Sc2PbSnO6 (R-3, no. 148)
functional: PBEsol
calculated smallest valence-to-conduction band gap at the same k-point: 3.343 eV

VTiCN (R3m, no. 160), -0.5% uniaxial strain along [0001]
functional: PET-OMAD-S (machine-learned potential)
strain energy per atom: 0.261 meV/atom
uniaxial stress σ (positive in tension): -1.908 GPa

Ge3Si3N8 (P-6), +3% uniaxial strain along [1-100], other dimensions held
functional: PBEsol
remark: doubtful
strain energy per atom: 10.13 meV/atom

CaSrTi2O6 (Pmm2), +2.25% uniaxial strain along [100], other dimensions held
functional: r²SCAN
strain energy per atom: 5.706 meV/atom
uniaxial stress σ (positive in tension): 6.643 GPa

SnTiS2Se2 (P3m1, no. 156), on the lattice of SnNbS2Se2
functional: TPSS
near-Fermi-level density of states (DOS, window half-width ≈ 0.2 eV): 0.472 states/eV per atom

Ga5BAs6 (Pmm2, no. 25)
functional: PBE
calculated smallest valence-to-conduction band gap at the same k-point: 0.615 eV

SrCd2Sb2 (P-3m1, no. 164)
functional: PBEsol
remark: doubtful
near-Fermi-level density of states (DOS, window half-width ≈ 0.2 eV): 0.025 states/eV per atom

TaWCo6 (P4/mmm, no. 123), -2.4% biaxial strain in the (001) plane
functional: EAM (force field)
strain energy per atom: 4.117 meV/atom
average in-plane stress (σxx + σyy)/2 (tensile > 0): -2.644 GPa